Computed values

## RbNa₂AcI₆ [R3, rhombohedral], neutral vacant iodine site (Va_I) (3-fold site), 30-atom supercell, elemental reference states
r²SCAN results
formation energy E_f: 4.0 eV

## VRu₃Si₂ [P4/mmm, tetragonal]
r²SCAN results
remark: doubtful
maximum local spin moment: 1.135 μ_B

## CaLa₂Zn [P4/mmm, tetragonal], neutral antisite lanthanum on the calcium sublattice (La_Ca), calculated in a cell of 32 atoms
r2SCAN+D3(BJ) results
average DOS within approximately ±0.4 eV of the Fermi level: 1.121 states/eV per atom

## MgCoNi₂N [P4/mmm, tetragonal]
GGA-PBEsol results
magnetic moment per atom: 0.3 μB/atom

## Ga₄Te₂SeS [Pm, monoclinic]
HSE06+D3 results
remark: doubtful: two programs disagree under rev-vdW-DF2
unit-cell edge length c: 8.584 Å
angle between the a and c axes of the conventional cell: 102.4 degrees

## BaNiGe₂ [R-3m, rhombohedral]
LDA results
remark: doubtful: it includes the strain energy of another functional's geometry
E_f: -0.5 eV/atom

## TiHf2NbC4 [R3m], (11-20) surface, 8.0 Å film
HSEsol results
average DOS within approximately ±0.2 eV of the Fermi level: 0.203 states/eV per atom

## Nb₅Co [P4/mmm, tetragonal]
r²SCAN results
average DOS within approximately ±0.4 eV of the Fermi level: 1.063 states/eV per atom

## BaCaSrFeO₆ [I-4, tetragonal]
vdW-DF results
remark: doubtful: it includes the strain energy of another functional's geometry
formation energy referenced to the I4/m phases of Ba₂SrFeO₆ and Ca₂SrFeO₆: 17.02 meV/atom

## CaNb₂Ru₃ [P4/mmm, tetragonal]
r²SCAN results
K0: 140 GPa

## CsBrF₆ [R-3, rhombohedral]
HSE results
electron band mass: 2.85 m0

## YZrZn₄ [F-43m, cubic]
r2SCAN+SOC results
average DOS within approximately ±0.4 eV of the Fermi level: 0.896 states/eV per atom